First-principles data

BaNbRhAs2 (I-4m2, no. 119), (100) surface plane, 12.2 Å thick by r2SCAN+SOC => density of states within about 0.2 eV of the Fermi energy 0.540 states/eV per atom
La3Pt2CuIn3 (P-62m, no. 189) by AM05 => density of states within about 0.2 eV of the Fermi energy 0.612 states/eV per atom
Zr5Fe4Co (P4/mmm, no. 123), (110) surface plane, 6.6 Å thick by r2SCAN+rVV10 (remark: doubtful) => density of states within about 0.2 eV of the Fermi energy 0.933 states/eV per atom, spin polarization near EF -40.83 %
Hf2Zr7 (P-62m, no. 189), (10-10) surface plane, 22.4 Å thick by r2SCAN+SOC => density of states within about 0.2 eV of the Fermi energy 1.190 states/eV per atom
CrB-type YGe (Cmcm, no. 63), (110) surface plane, 7.9 Å thick by optB88-vdW => density of states within about 0.2 eV of the Fermi energy 0.883 states/eV per atom
Mg2Sc2Cu (I4/mmm, no. 139), (110) surface plane, 6.9 Å thick by hybrid DFT (HSE06) => density of states within about 0.2 eV of the Fermi energy 0.732 states/eV per atom
Ti4Ru5Ge (P4/mmm, no. 123), (110) surface plane, 8.6 Å thick by hybrid DFT (HSE06) (remark: doubtful) => density of states within about 0.2 eV of the Fermi energy 0.377 states/eV per atom
La2Pd2SiAs (P-6m2), (11-20) surface, 4.3 Å film by DFT (r2SCAN) => density of states within about 0.2 eV of the Fermi energy 0.710 states/eV per atom